Calculated properties

Au3Zn2In2 (C2/m) by r²SCAN → electric field gradient Vzz at Zn 3.07 ×10²¹ V/m², Zn quadrupolar asymmetry parameter ηQ 0.74, magnitude of the Zn quadrupole coupling constant 9.06 MHz, maximum zinc nuclear quadrupole resonance (NQR) frequency 2.50 MHz, electric field gradient Vzz at In -4.23 ×10²¹ V/m², In quadrupolar asymmetry parameter ηQ 0.86
LaMn2PN (Cmcm) by r²SCAN → largest on-site spin moment (sphere-integrated) 3.05 μB, energy by which the best altermagnetic configuration is favored over the best non-altermagnetic one -83 meV per magnetic atom
zinc phosphinate (Zn(H2PO2)2) (Pmma) by GW (G0W0 from r2SCAN) → computed band gap 7.39 eV
Mg2Pd5Au5 (C2/m) by r²SCAN → electronic density of states N(EF) with SO coupling 0.30 per eV per atom
Hf6CoP2 (P-62m) by r²SCAN → plasma frequency ωp 3.58 eV, root-mean-square Fermi velocity 3.94 ×10⁵ m/s, ρ0 × λ 15.3 ×10⁻¹⁶ Ω m², lowest plasma frequency ωp 2.13 eV, ħω_p (max) 5.42 eV, figure of merit ρλ along the optimal transport axis 6.86 ×10⁻¹⁶ Ω m²
Sb3SeS3 (P-1) by r2SCAN+rVV10 → mean net atomic charge of Sb from Bader analysis 1.05 e, mean net atomic charge of Se from Bader analysis -0.63 e, mean net atomic charge of S from Bader analysis -0.84 e
Hg2MnCl6 (C2/m) by r2SCAN+U+rVV10 → absolute local spin moment on Mn including SOC 4.51 μB
CaFeCoAs2 (I-4m2) by r²SCAN → nearest-neighbour bond length d(Co–As) 2.36 angstrom, nearest-neighbour bond length d(Fe–As) 2.36 angstrom, nearest-neighbour bond length d(Ca–As) 3.18 angstrom